Formula & Space group & Method & Distance to the next valence band [eV] \\
\hline
Sr2PdO4 & Pbam & r2SCAN & 0.14 \\
C4H7BrINS2 & Cc & r2SCAN+rVV10 & 0.00 \\
CsNaMgTe2 & C2/m & r2SCAN+rVV10 & 0.10 \\
Rb3SiF7 & P4/mbm & r2SCAN & 0.00 \\
KNa3Au2Sb2 & Pm & r2SCAN+rVV10 & 0.15 \\
K2MgSnS4 & I-4 & r2SCAN+rVV10 & 0.32 \\
Cs2K2HgSb2 & R-3m & r2SCAN+rVV10 & 0.14 \\
RbBrO3 & R3m & r2SCAN & 0.15 \\
LaInO3 & P63/mmc & r2SCAN & 0.00 \\
K5LiGe2O7 & P21/c & r2SCAN & 0.00 \\
TlIF4 & C2/c & r2SCAN & 0.01 \\
C14H14CdO8 & P-1 & r2SCAN+rVV10 & 0.02 \\